First-principles data

We ran HSE on Ge₂Te in Cmcm and found that its DOS within ~0.2 eV of E_F is 0.073 states/eV per atom. We ran SCAN on B₂Nb in P6/mmm (at the lattice parameters of WB₂) and found that its DOS within ~0.2 eV of E_F is 0.321 states/eV per atom and its ⟨v_F⟩ is 9.061 10⁵ m/s. When Mn₄TaTi₃ in Fmmm is calculated with HISS (remark: doubtful: it includes the strain energy of another functional's geometry), the total energy with respect to the Pmmm-ordered phase is -6.028 meV/atom. We ran GGA-PBEsol on NbO₆PbSn₂ in P4mm and found that its formation energy is -1.77 eV per atom. When C₄₆H₂₆Br₆N₈O₁₂ in P1̄ (at 3 GPa) is calculated with r2SCAN0, the calculated band-gap energy is 2.98 eV. When ordered GaP₀.₈₇₅As₀.₁₂₅ in Fmm2 is calculated with GFN1-xTB (tight binding), the volume per atom is 22.7 Å³ per atom. We ran PET-OMat-S (machine-learned potential) on NiSn₄ in P3₁21 (at the lattice parameters of IrSn₄) and found that its G_H is 20.03 GPa, its Hill-averaged Young's modulus is 53.30 GPa, its stiffness matrix element C11 is 73.97 GPa, its stiffness matrix element C12 is 39.45 GPa, its stiffness matrix element C13 is 38.72 GPa and its stiffness matrix element C33 is 93.23 GPa. When SrNiGe2 in Cmcm (+2.4% biaxial strain in the (010) plane, other dimensions held) is calculated with PET-OMat-S (machine-learned potential), the energy difference ΔE with respect to the unstrained lattice is 10.57 meV/atom and the mean in-plane stress (negative in compression) is 3.260 GPa. We ran HSE on B₂CaPb₂Se₆ in C2/m and found that its formation energy is -0.59 eV per atom. We ran HSE12 on ordered CdSe₀.₅Te₀.₅ in P4/nmm and found that its calculated band-gap energy is 0.00 eV. When MoN₄TiV₂ in P6̄m2 is calculated with MACE-MPA-0 (machine-learned potential), the G_H is 165.8 GPa, the Hill-averaged Young's modulus is 431.1 GPa, the stiffness matrix element C11 is 556.8 GPa, the stiffness matrix element C12 is 219.6 GPa, the stiffness matrix element C13 is 249.1 GPa and the stiffness matrix element C33 is 709.1 GPa. We ran SCAN on KLaO₆Ta₂ in Fm3̄m and found that its DOS within ~0.2 eV of E_F is 0.282 states/eV per atom.